Computed values

compound; space group; system; method; remark; result
CoNiPt₂; P2/m, #10; +2.4% biaxial strain in the (001) plane; SevenNet-l3i5 (machine-learned potential); -; "strain energy Es 17.75 meV/atom; mean in-plane stress σ∥ (positive = tensile) 8.127 GPa"
Mn2B; I4/mcm; +1% biaxial strain in the (100) plane; MACE-MPA-0 (machine-learned potential); -; "strain energy Es 2.649 meV/atom; mean in-plane stress σ∥ (positive = tensile) 4.700 GPa"
K₂MgNa₂P₄Zn₃; Fmm2, #42; -; DFT-PBEsol; -; "Hill shear modulus 21.02 GPa; Young's modulus (Voigt–Reuss–Hill average) 51.73 GPa; highest zone-center phonon frequency of the computed cell 338.5 cm⁻¹; ΔH_mix relative to KNaMg₂P₂ (P4mm) and KNaZn₂P₂ (P4mm) 0.345 meV/atom; Hill-averaged Poisson ratio 0.230; aggregate compressional wave velocity VP 4.422 km/s"
Ca₂InPt; P4/mmm, #123; -; DFT-HSE06; doubtful: it relaxed to a cell whose proportions differ from the given one's by over 8%; "c13 35.35 GPa; c33 53.15 GPa; c44 32.30 GPa; Hill-averaged Poisson ratio 0.286; aggregate compressional wave velocity VP 3.318 km/s; transverse sound velocity vt of the polycrystalline aggregate 1.817 km/s"
Cl₄Pb₅Si₂Sr; C2/m, #12; -; PET-MAD-S 1.6 (machine-learned potential); doubtful: the cell and its end members may not have kept one structure; ΔH_mix relative to Sr₃SiCl₂ (Immm) and Pb₃SiCl₂ (Immm) -86.03 meV/atom
Nb₂S; P4/nmm, #129; +3% uniaxial strain along [110]; r²SCAN+D3(BJ); -; "unit-cell parameter a 3.371 Å; unit-cell edge length c 9.056 Å; mass per unit volume 7.036 g/cm^3; average nearest-neighbor distance ⟨dNN⟩ 2.541 Å; minimum first-shell distance around Nb 2.501 Å; d_max from Nb to its first coordination shell 3.371 Å"
Cs2Ba2AsSb; P4mm; at 2 GPa; r²SCAN+D4; -; min. optical phonon freq. at Γ (imag. as negative) 31.84 cm⁻¹
HfNi₂Si₂; I4/mmm, #139; at 15 GPa; r²SCAN-L; -; volume 13 A^3/atom
ReS₃SeW; P3m1, #156; -; vdW-DF2; -; computed bandgap energy 0.0 eV
MoNa₂O₂S₂; C2/c, #15; -; DFT-HSE06; doubtful: it relaxed to a cell whose proportions differ from the given one's by over 8%; volume 22 A^3/atom
BeHgS₅Zn₃; R3m, #160; -; SG4; -; computed min. direct gap 1.000 eV
AgTaO₃ (silver tantalate); R3̄c, #167; -; DFT-r2SCAN; -; "mean clamped-ion dielectric constant 5.937; long-wavelength refractive index n∞ averaged over polarisation directions 2.437; signed birefringence (nε − nω) -0.003"
Al₂Se₅; I4/m, #87; -; DFT-r2SCAN; -; volume 25 A^3/atom
M-type lutetium orthotantalate; C2/c, #15; -1.6% biaxial strain in the (001) plane; DFT-PBEsol; without LO-TO splitting; highest-frequency Γ mode without LO–TO splitting 823 cm⁻¹
Zn2SiGeSe6; R3; -; HSE06+D3(BJ); doubtful; conduction-band effective mass 0.34 m0
N₂OSnV₄; P6̄m2, #187; -; DFT-PBEsol; -; "density of electronic states g(E) within roughly 0.2 eV on either side of the Fermi level 0.938 states/eV per atom; Hill shear modulus 42.78 GPa; Young's modulus (Voigt–Reuss–Hill average) 120.0 GPa; c11 252.0 GPa; c12 209.6 GPa; c13 146.4 GPa"